DFT results

transition-state theory on optB88-vdW//r2SCAN+rVV10 predicts that the reaction [C5H7O2]* + MoCl5 → Cl* + [C5H7O2]MoCl4* at a full inhibitor layer of acetylacetone (enol) (bound by Hacac → C5H7O2* + ½ H2; 2.7 per nm²) on bare tungsten(110) (lateral cell area 1.48 nm², under 10 Pa of gas) (remark: not checked against measurements; a lower path may exist; from a constrained structure, not a true saddle; the top may be a constrained point on the way into the layer; with estimated vibrations) has an Arrhenius activation energy at 400 °C, relative to the adsorbed state of 0.57 eV, a log k (base 10, k in s⁻¹) for the surface reaction from the adsorbed state at 400 °C of 9.3 and a lg(r_f / s⁻¹) per site, reverse reaction excluded, T = 400 °C of 2.2.

transition-state theory on rev-vdW-DF2//r2SCAN+rVV10 gives the reaction OH* + Hthd → thd* + H2O (Hthd = 2,2,6,6-tetramethyl-3,5-heptanedione (enol)) on amorphous Al2O3 with 7.2×10¹⁴ OH/cm² (lateral cell area 2.22 nm², under 10 Pa of gas) (remark: this method missed its lab check on sticking probabilities; one patch of a glass that a learned potential made; the slab has a lower form) an Arrhenius activation energy at 250 °C, relative to the adsorbed state of 0.52 eV, a log k (base 10, k in s⁻¹) for the surface reaction from the adsorbed state at 250 °C of 7.1, a log10 of the reverse rate constant in s⁻¹ at 250 °C of 9.8 and a log10 of the probability of reaction per gas-surface collision at 250 °C of -0.8.

transition-state theory on optB88-vdW//r2SCAN+rVV10 predicts that the reaction HfCl4 → HfCl3* + Cl* at a full inhibitor layer of aniline (bound by aniline → C6H6N* + ½ H2; 2.0 per nm²), less one molecule per cell, on bare cobalt(0001) (lateral cell area 1.47 nm², under 10 Pa of gas) (remark: not checked against measurements; an unconfirmed saddle; with estimated vibrations) has an Arrhenius activation energy at 250 °C, relative to the adsorbed state of 0.16 eV, a log k (base 10, k in s⁻¹) for the surface reaction from the adsorbed state at 250 °C of 11.6, a log10 of the reverse rate constant in s⁻¹ at 250 °C of 11.9 and a lg(r_f / s⁻¹) per site, reverse reaction excluded, T = 250 °C of 4.1.

transition-state theory on r2SCAN+rVV10 predicts that the reaction [C5H7O2]* + Ru(tmm)(CO)3 → [C5H7O2]Ru(tmm)(CO)2* + CO (Ru(tmm)(CO)3 = tricarbonyl(trimethylenemethane)ruthenium) at a full inhibitor layer of acetylacetone (enol) (bound by Hacac + NH2* → C5H7O2* + NH3; 3.4 per nm²) on amorphous Si3N4, surface groups: 4.3 NH2/nm² + 4.3 NH/nm² (lateral cell area 1.16 nm², under 10 Pa of gas) (remark: not checked against measurements; from a constrained structure, not a true saddle; its edge-sharing tetrahedra may be unusually reactive; one patch of a glass that a learned potential made; the slab has a lower form; with estimated vibrations) has an Arrhenius activation energy at 250 °C, relative to the adsorbed state of 1.86 eV, a log10 of the prefactor of the reaction from the adsorbed state in s⁻¹ at 250 °C of 13.5, a log k (base 10, k in s⁻¹) for the surface reaction from the adsorbed state at 250 °C of -4.5, a log10 of the reverse rate constant in s⁻¹ at 250 °C of 5.3 and a log10 of the probability of reaction per gas-surface collision at 250 °C of -18.5.

transition-state theory on optB88-vdW//r2SCAN+rVV10 predicts that the reaction OH* + BuSH → SBu* + H2O (BuSH = butanethiol) on hydroxylated α-cristobalite SiO2(101) (4.9 single silanols/nm²) (lateral cell area 1.63 nm², under 10 Pa of gas) (remark: r2SCAN+rVV10 missed its lab check on sticking probabilities) has an Arrhenius activation energy at 250 °C, relative to the adsorbed state of 1.50 eV, a log k (base 10, k in s⁻¹) for the surface reaction from the adsorbed state at 250 °C of -2.7, a log10 of the reverse rate constant in s⁻¹ at 250 °C of 9.7 and a log10 of the probability of reaction per gas-surface collision at 250 °C of -13.3.

transition-state theory on r2SCAN+rVV10 gives the reaction RuCpEt(CO)2 → C9H9O2Ru* + H* (by C-H scission; RuCpEt(CO)2 = dicarbonyl(cyclopentadienyl)(ethyl)ruthenium) on bare platinum(111) (lateral cell area 1.07 nm², under 10 Pa of gas) (remark: this method missed its lab check on sticking probabilities; its electronic state is in doubt; with estimated vibrations) an Arrhenius activation energy at 250 °C, relative to the adsorbed state of 0.46 eV, a log10 of the prefactor of the reaction from the adsorbed state in s⁻¹ at 250 °C of 12.5, a log k (base 10, k in s⁻¹) for the surface reaction from the adsorbed state at 250 °C of 8.0, a log10 of the reverse rate constant in s⁻¹ at 250 °C of 7.3 and a log10 of the probability of reaction per gas-surface collision at 250 °C of 0.0.

transition-state theory on rev-vdW-DF2//r2SCAN+rVV10 gives the reaction Ru(chd)(CO)3 → Ru(chd)(CO)2* + CO* (Ru(chd)(CO)3 = tricarbonyl(1,3-cyclohexadiene)ruthenium) at a full inhibitor layer of aniline (bound by aniline → C6H6N* + ½ H2; 1.9 per nm²), less one molecule per cell, on bare ruthenium(0001) (lateral cell area 1.57 nm², under 10 Pa of gas) (remark: not checked against measurements; with estimated vibrations) an Arrhenius activation energy at 250 °C, relative to the adsorbed state of 0.12 eV, a log k (base 10, k in s⁻¹) for the surface reaction from the adsorbed state at 250 °C of 12.0, a log10 of the reverse rate constant in s⁻¹ at 250 °C of 6.9 and a log10 of the probability of reaction per gas-surface collision at 250 °C of 0.0.

transition-state theory on optB88-vdW//r2SCAN+rVV10 predicts that the reaction Mo(NtBu)2(NMe2)2 → Mo(NtBu)2(NMe2)* + NMe2* (Mo(NtBu)2(NMe2)2 = bis(tert-butylimido)bis(dimethylamido)molybdenum) at a full inhibitor layer of pyridine (bound by pyridine → C5H4N* + ½ H2; 4.6 per nm²) on bare molybdenum(110) (lateral cell area 1.54 nm², under 10 Pa of gas) (remark: not checked against measurements; from a constrained structure, not a true saddle; with estimated vibrations) has an Arrhenius activation energy at 250 °C, relative to the adsorbed state of 4.35 eV, a log k (base 10, k in s⁻¹) for the surface reaction from the adsorbed state at 250 °C of -33.4 and a log10 of the probability of reaction per gas-surface collision at 250 °C of -44.7.

transition-state theory on rev-vdW-DF2//r2SCAN+rVV10 gives the reaction O-H* + MoO2Cl2 → O-MoO2Cl* + HCl at a full inhibitor layer of (dimethylamino)trimethylsilane (bound by SiMe3(NMe2) + H* → SiC3H9* + C2H7N; 2.7 per nm²), less one molecule per cell, on amorphous MoO3 with 4.1 OH/nm² (model of the native oxide on Mo) (lateral cell area 1.46 nm², under 10 Pa of gas) (remark: not checked against measurements; from a constrained structure, not a true saddle; one patch of a glass that a learned potential made; with estimated vibrations) an Arrhenius activation energy at 400 °C, relative to the adsorbed state of 0.73 eV, a log k (base 10, k in s⁻¹) for the surface reaction from the adsorbed state at 400 °C of 7.8 and a log10 of the probability of reaction per gas-surface collision at 400 °C of -5.0.

transition-state theory on optB88-vdW//r2SCAN+rVV10 gives the reaction HfCl4 → HfCl3* + Cl* at a full inhibitor layer of ethanol (bound by EtOH → C2H5O* + ½ H2; 4.7 per nm²), less one molecule per cell, on bare copper(111) (lateral cell area 1.48 nm², under 10 Pa of gas) (remark: not checked against measurements; includes a rearrangement of the surface; the inhibitors move aside, over an unknown barrier; with estimated vibrations) an Arrhenius activation energy at 250 °C, relative to the adsorbed state of 0.46 eV, a log k (base 10, k in s⁻¹) for the surface reaction from the adsorbed state at 250 °C of 8.7 and a lg(r_f / s⁻¹) per site, reverse reaction excluded, T = 250 °C of 4.1.

transition-state theory on rev-vdW-DF2//r2SCAN+rVV10 gives the reaction ethanedithiol → C2H5S2* + H* (by S-H scission, on the surface's metal atoms; ethanedithiol = 1,2-ethanedithiol) on clean TiN(100) surface (lateral cell area 1.16 nm², under 10 Pa of gas) (remark: this method missed its lab check on sticking probabilities; a structure isn't fully relaxed; its electronic state is in doubt; with estimated vibrations) an Arrhenius activation energy at 250 °C, relative to the adsorbed state of 0.54 eV and a log k (base 10, k in s⁻¹) for the surface reaction from the adsorbed state at 250 °C of 7.2.